1. Ge (Fd-3m) with Zn on 1.56% of the Ge sites (6.8×10²⁰ cm⁻³), periodic array of neutral dopants, at the undoped r2SCAN lattice, no spin-orbit coupling, conduction band edge taken at L: r²SCAN (remark: not checked against measurements) doping shift ΔEv of the lowest-energy component of the split VB edge -0.803 eV, spectral weight of the lowest sublevel of the split valence band edge 8 %, doping-induced shift of the second-lowest sublevel of the split valence band edge 0.197 eV, spectral weight carried by the second-lowest component of the split valence band maximum 90 %
2. heavily selenium-doped AlN (P63mc, 2.78% of the nitrogen replaced, 1.3×10²¹ dopant atoms/cm³), neutral dopant array, unrelaxed cell (undoped r2SCAN lattice), site symmetry m, SOC off: HSE06 on r²SCAN geometries (remark: not checked against measurements) change in energy with doping of the lowest level split from the top of the valence band, for majority spin -0.547 eV, spectral weight of the lowest level of the split valence band edge (majority spin) 11 %, majority-spin VB edge shift (doped − undoped), second-lowest split level 0.045 eV, majority-spin spectral weight of the second-lowest level of the split valence band edge 85 %
3. substitutionally W-doped Zn2SnO4 (P4122) (12.5% of Zn sites, 3.1×10²¹ cm⁻³), neutral dopants periodically arranged on sites of symmetry 2 with 6-fold oxygen coordination, undoped lattice constants from r2SCAN, SOC omitted: r²SCAN (remark: not checked against measurements; the valence band edge is ill-defined) change in energy with doping of the lowest level split from the top of the valence band, for majority spin -0.190 eV, spectral weight of the lowest level of the split valence band edge (majority spin) 24 %, majority-spin VB edge shift (doped − undoped), second-lowest split level -0.148 eV, majority-spin spectral weight of the second-lowest level of the split valence band edge 24 %, majority-spin doping shift of the third-lowest VBM split level 0.023 eV, SW of the third-lowest valence-band-edge sublevel, majority spin 25 %
4. anatase TiO2 (I41/amd) with Ce on 6.25% of the Ti sites (1.8×10²¹ cm⁻³), periodic array of neutral dopants, at the undoped r2SCAN lattice, no spin-orbit coupling: r²SCAN (remark: not checked against measurements) doping shift ΔEv of the lowest-energy component of the split VB edge -0.398 eV, spectral weight of the lowest sublevel of the split valence band edge 8 %, doping-induced shift of the second-lowest sublevel of the split valence band edge -0.065 eV, spectral weight carried by the second-lowest component of the split valence band maximum 21 %, shift upon doping of the third-lowest split VB-edge level 0.039 eV, share of spectral weight in the third-lowest sublevel of the split VBM 59 %
5. heavily indium-doped GaN (P63mc, 6.25% of the gallium replaced, 2.7×10²¹ dopant atoms/cm³), regularly spaced neutral dopants, constrained to the pristine r2SCAN cell, no SO coupling: r²SCAN (remark: not checked against measurements) doping shift ΔEv of the lowest-energy component of the split VB edge -0.412 eV, spectral weight of the lowest sublevel of the split valence band edge 7 %, doping-induced shift of the second-lowest sublevel of the split valence band edge 0.071 eV, spectral weight carried by the second-lowest component of the split valence band maximum 90 %
6. zirconium-doped 2H-MoS2 (P63/mmc) at a doping level of 7.7×10²⁰ atoms/cm³ (4.17% Mo-site substitution), layered bulk crystal, periodic neutral dopants, pristine r2SCAN+rVV10 cell, no SOC: r²SCAN on r²SCAN+rVV10 geometries (remark: not checked against measurements; its carriers just fill a band of the ordered array, and might be free in a random alloy) doping shift ΔEv of the lowest-energy component of the split VB edge -0.694 eV, spectral weight of the lowest sublevel of the split valence band edge 10 %, doping-induced shift of the second-lowest sublevel of the split valence band edge 0.119 eV, spectral weight carried by the second-lowest component of the split valence band maximum 88 %
7. β-Ga2O3 (C2/m) with P on 4.17% of the Ga sites (1.6×10²¹ cm⁻³), periodic array of neutral dopants, site beside 4 O, at the undoped r2SCAN lattice, site symmetry m, no spin-orbit coupling: r²SCAN (remark: not checked against measurements; another form is close in energy, and other methods may prefer it) doping shift ΔEv of the lowest-energy component of the split VB edge -0.053 eV, spectral weight of the lowest sublevel of the split valence band edge 11 %, doping-induced shift of the second-lowest sublevel of the split valence band edge 0.010 eV, spectral weight carried by the second-lowest component of the split valence band maximum 70 %
8. 4H polytype of SiC (P6₃mc) with beryllium substituted for 6.25% of its carbon atoms (3.0×10²¹ dopants per cm³), ordered neutral k-site dopants, 4 Si neighbors, undoped-host lattice (r2SCAN), site sym. 3m, w/o SOC: HSE06 on r²SCAN geometries (remark: not checked against measurements; another form is close in energy, and other methods may prefer it; the valence band edge is ill-defined) change in energy with doping of the lowest level split from the top of the valence band, for majority spin -0.175 eV, spectral weight of the lowest level of the split valence band edge (majority spin) 68 %, majority-spin VB edge shift (doped − undoped), second-lowest split level 2.640 eV, majority-spin spectral weight of the second-lowest level of the split valence band edge 21 %
9. N-doped Si3Ge (P-4m2, 0.694% of Si sites substituted, 2.5×10²⁰ cm⁻³), ordered alloy, neutral dopants in periodic images, 4 Si neighbours, cell of undoped host at r2SCAN, Cs, no SOC: TASK on r²SCAN geometries (remark: not checked against measurements) change in energy with doping of the lowest level split from the top of the valence band, for majority spin -0.064 eV, spectral weight of the lowest level of the split valence band edge (majority spin) 10 %, majority-spin VB edge shift (doped − undoped), second-lowest split level -0.024 eV, majority-spin spectral weight of the second-lowest level of the split valence band edge 48 %, majority-spin doping shift of the third-lowest VBM split level 0.042 eV, SW of the third-lowest valence-band-edge sublevel, majority spin 37 %
10. AlP (F-43m) with Mg on 3.12% of the Al sites (7.6×10²⁰ cm⁻³), periodic array of neutral dopants, at the undoped r2SCAN lattice, no spin-orbit coupling: TASK on r²SCAN geometries (remark: not checked against measurements) doping shift ΔEv of the lowest-energy component of the split VB edge -0.423 eV, spectral weight of the lowest sublevel of the split valence band edge 9 %, doping-induced shift of the second-lowest sublevel of the split valence band edge 0.088 eV, spectral weight carried by the second-lowest component of the split valence band maximum 91 %
11. InAlP2 (P-4m2) with 6.25% Ge substitution for P (1.4×10²¹ cm⁻³), ordered alloy phase, periodic dopants in the neutral charge state, undoped r2SCAN lattice vectors, spin-orbit effects omitted: LAK on r²SCAN geometries (remark: not checked against measurements; its carriers are neither clearly free nor bound; the valence band edge is ill-defined) shift of the lowest minority-spin VBM-derived level upon doping -0.275 eV, minority-spin spectral weight of the lowest VBM sublevel 24 %, dopant-induced shift ΔE of the second-lowest sublevel of the minority-spin valence-band edge 0.243 eV, host VBM character of the second-lowest VBM-derived minority-spin level 41 %, shift on doping of the third-lowest level into which the valence band edge splits, minority spin 0.841 eV, share of the valence band edge spectral weight carried by its third-lowest sublevel, minority spin 24 %
12. InAlP2 (P-4m2) with Ge on 1.56% of the P sites (3.4×10²⁰ cm⁻³), ordered alloy, periodic array of neutral dopants, at the undoped r2SCAN lattice, no spin-orbit coupling: TASK on r²SCAN geometries (remark: not checked against measurements) change in energy with doping of the lowest level split from the top of the valence band, for majority spin -0.193 eV, spectral weight of the lowest level of the split valence band edge (majority spin) 15 %, majority-spin VB edge shift (doped − undoped), second-lowest split level 0.079 eV, majority-spin spectral weight of the second-lowest level of the split valence band edge 43 %, majority-spin doping shift of the third-lowest VBM split level 0.133 eV, SW of the third-lowest valence-band-edge sublevel, majority spin 35 %